- non-crystalline Ga2O3, Ga atom (bonded to 5 O; to 4 O without the defect; 3.53 Å from the defect) at interstitial H (charge -1; as H on metal; nearest metals Ga at 1.5 Å, Ga at 2.7 Å, Ga at 2.9 Å, Ga at 3.1 Å and Ga at 3.4 Å): r²SCAN (remark: not checked against measurements; a learned potential made the glass; usually not the lowest form at this charge; without the cell's charged background, about 0.2 eV higher per unit of positive charge; with the core hole its sign may differ) Ga 1s BE shift (initial state only) vs. mean Ga BE of the defect-free film -0.22 eV, initial-state chemical shift of the Ga 1s XPS binding energy from the same atom's defect-free value -0.06 eV